half-Heusler lithium zinc nitride (110) covered by fcc gold(110)
functional: r2SCAN+rVV10 with HSE06 band edges
remark: this method failed a lab check: a barrier's change between two metals on one substrate
electron Schottky barrier: 1.02 eV
hole Schottky barrier: 0.875 eV

fcc platinum(111) on top of C15 YNi2(110), lattice match 4
functional: r2SCAN+rVV10
separation work: 4.41 J/m^2
minimum atom–atom distance between film and substrate: 2.38 Å
junction contact potential: 2.08 eV

MoTe2 on BiClTe
functional: r2SCAN+rVV10
interfacial binding energy (E_b): 14.0 meV/Å²
d_int: 3.80 Å
interfacial dipole: -0.0108 eV

hexagonal magnesium(0001) on top of rhombohedral indium monoselenide (0001)
functional: r2SCAN+rVV10
remark: this method failed a lab check: work of separation
separation work: 0.303 J/m^2

platinum(111)/La-ended lanthanum oxyorthosilicate (010) (X1 oxyorthosilicate type)
functional: r2SCAN+rVV10 with HSE06 band edges
electron Schottky barrier: 3.36 eV

R-3m NaHF2(01-12) on Fm-3m MgS(100), fit 2
functional: r2SCAN+rVV10
separation work: 0.468 J/m^2
minimum atom–atom distance between film and substrate: 2.07 Å
interfacial dipole: -2.22 eV

tetragonal AuNpN (gold neptunium nitride) (P4/nmm, No. 129), (1 0 3) surface plane
functional: DFT (r2SCAN)
surface energy γ: 0.96 J/m^2

IrMo/zirconia
functional: DFT (r2SCAN)
remark: a learned potential made the glass
vacuum work function of the separated metal slab: 4.31 eV
unrelaxed interfacial separation energy per unit area: 2.93 J/m^2

Zn0.625Mg0.375S0.9375Te0.0625/AlGaAs (Al fraction 0.6875) heterojunction (substrate: GaAs(110))
functional: HSE06 + spin-orbit coupling
remark: this method failed a lab check: barrier for electrons
conduction band offset E_c(Al0.6875Ga0.3125As) − E_c(Zn0.625Mg0.375S0.9375Te0.0625): 0.258 eV

Bi2Te2S/platinum diselenide heterobilayer
functional: r2SCAN+rVV10
interfacial binding energy (E_b): 14.5 meV/Å²
d_int: 3.47 Å
interfacial dipole: -0.0141 eV

orthorhombic scandium(III) telluride (001) on top of cubic indium phosphide (110)
functional: r2SCAN+rVV10
separation work: 1.00 J/m^2
minimum atom–atom distance between film and substrate: 2.78 Å
interfacial dipole: -0.0160 eV

cubic ScPt3(111) on top of cubic xenon(111)
functional: r2SCAN+rVV10
minimum atom–atom distance between film and substrate: 3.33 Å
interfacial dipole: 0.912 eV

I-42m Cu2HgGeS4(110) on R-3m RbErS2(10-11)
functional: r2SCAN+rVV10 with HSE06 band edges
remark: 4f levels left out
valence band offset E_v(Cu2HgGeS4) − E_v(RbErS2): 0.702 eV
conduction band offset E_c(Cu2HgGeS4) − E_c(RbErS2): -1.38 eV

cubic strontium zirconate (100) on top of cubic cesium fluoride (100)
functional: r2SCAN+rVV10
separation work: 1.60 J/m^2
minimum atom–atom distance between film and substrate: 2.20 Å
interfacial dipole: 1.52 eV

orthorhombic dicobalt silicide (001) on top of hexagonal BaAgSb(10-10)
functional: r2SCAN+rVV10
minimum atom–atom distance between film and substrate: 2.49 Å
interfacial dipole: 1.13 eV

titanium monosilicide in contact with gallium arsenide (001)
functional: DFT (r2SCAN)
specific interfacial energy: 0.953 J/m^2